Formula & Space group & Theory & Result \\
\hline
Zr(SO$_{4}$)$_{2}$ & Pnma & DFT-r2SCAN & valence-band separation E$_{v1}$ − E$_{v2}$ 0.00 eV \\
Nb$_{6}$MnFe & I4/mmm & DFT-r2SCAN & average volume per atom 16.6 Å3/atom \\
Fe$_{2}$Si & Cmcm & DFT-r2SCAN & saturation magnetization 1.55 T; spin polarization P at the Fermi energy -49 % \\
Au$_{5}$Sn & Cmmm & DFT-r2SCAN & interband ε$_{2}$ at 0.5 eV 87; interband ε$_{2}$ at 0.75 eV 47; interband ε$_{2}$ at 1 eV 50; interband ε$_{2}$ at 1.25 eV 29; interband ε$_{2}$ at 1.5 eV 20; interband ε$_{2}$ at 2 eV 13 \\